DFT results

Q: What does r²SCAN give for B on C's site next to Sc on Si's site in 4H-SiC (P63mc) (4H polytype, charge 0, on the C site with 4 Si at 1.88 to 1.90 Å and the Si site with 4 C at 1.88 to 1.89 Å) (remark: such values missed their lab check)?
A: The C 1s EB(defective) − EB(pristine) in the initial-state picture for an atom 2.7 Å from the defect centre is -0.72 eV, the initial-state C 1s BE shift vs. pristine bulk (one atom at 2.8 Å from the defect center, lower-valued of 2 distinct environments there) is -0.77 eV, the initial-state chemical shift of the carbon 1s binding energy, referenced to the perfect lattice, for the atom with the higher value of 2 distinct kinds lying 2.8 Å from the centre of the defect is -0.71 eV, the C 1s EB(defective) − EB(pristine) in the initial-state picture for an atom 2.9 Å from the defect centre is 0.46 eV, the mean C 1s BE shift vs. defect-free bulk in the initial-state approximation (2 atoms 3.5 Å from the defect centre, lower-valued of 2 groups at this distance) is 0.07 eV and the initial-state chemical shift of the carbon 1s binding energy, referenced to the perfect lattice, for the atom with the higher value of 2 distinct kinds lying 3.5 Å from the centre of the defect is 0.55 eV.